the (101) TaVW surface in Imma, No. 74 (outermost layer half a layer of Ta, subsurface VW2) was studied in r²SCAN, where its vacuum work function equals 4.1 eV.
the (010) oP10-iron tetraboride surface (outermost layer half a layer of B, subsurface B and B) was studied in r²SCAN, where its vacuum work function equals 6.0 eV.
Be vacancy in Cd3BeS4 in P-43m was studied in r2SCAN with HSE06 band edges (remark: further charges may be stable), where its unpaired electron number in the q = +4 state equals 0.00, its unpaired electron number in the q = +2 state equals 0.00, its unpaired electron number in the q = -1 state equals 1 and its unpaired electron number in the q = -2 state equals 0.00.
A Dy_Sc center in C-type scandium oxide (site 24d at 0.29 0 0.25, in the growth that favours it most) was studied in r2SCAN with HSE06 band edges, where its formation energy at the VBM for charge state 0 equals 0.41 eV.
The (110) surface of Na2LiGaAs2 in Cmce (ending in Na over As and Ga) was studied in r²SCAN, where its outward relaxation of surface Na atoms relative to the slab center equals -0.11 Å.
Within r2SCAN+rVV10, the (10-11) SnBi3 surface in R-3m, No. 166 (outermost layer 2 Bi, subsurface SnBi) is found to have an outward relaxation of surface Bi atoms relative to the slab center of -0.05 Å.
A dilute Cu solute in kagome FeSn in P6/mmm was studied in r²SCAN (remark: it replaces Fe; with a chemical potential of 0.0 eV for the replaced atom), where its dissolution energy from the elemental solute equals 0.32 eV.
Within r²SCAN, the (20-1) surface of MnNbVSe4 in Cm (ending in Se over Se and V and, on the other side, ending in Se over Se and Nb) is found to have a γ_avg of 0.32 J m⁻² and an isotropic part of the mean tensile surface stress of 1.0 N/m.
Within r2SCAN+U, a random alloy of CaMo0.75Mn0.25O3 in Pnma is found to have an average Mo–O bond length of 2.01 Å and an average Mn–O bond length of 2.09 Å.
Sb on Ge's site in Sr2GeSe4 in Ama2 (in the growth that favours it most) was studied in r2SCAN+rVV10 with HSE06 band edges, where its formation energy with the Fermi level at midgap equals 0.90 eV.
A V_O center in orthorhombic lanthanum tantalate (site 4a at 0 0.09 0.58) was studied in DD-RSH-CAM (remark: further charges may be stable; The perfect crystal gains by a distortion that a defect or a carrier set off in the larger supercell, so it is probably unstable at 0 K, and these numbers are for the undistorted form), where its ε(+2/+1) − E_v equals 4.82 eV, its E_c − ε(+2/+1) equals 1.32 eV, its ε(+1/0) − E_v equals 4.94 eV and its E_c − ε(+1/0) equals 1.20 eV.
A V_Ge center in barium digermanate (BaGe2O5) in Cmce, No. 64 (site 8f at 0 -0.0 0.36) was studied in r2SCAN with HSE06 band edges, where its zero-phonon energy for electron capture at a centre of charge +1 equals 2.24 eV, its relaxation energy E_rel (electron capture, initial charge +1) equals 1.16 eV, its mean energy of the phonons coupled to electron capture by a center of charge +1 equals 66 meV, its lower bound to the Huang-Rhys S factor for electron capture at a centre in charge state +1 equals 17.6, its classical ΔE_b for nonradiative electron capture at charge +1 equals 0.25 eV and its luminescence peak if a centre of charge +1 captures an electron radiatively equals 1.08 eV.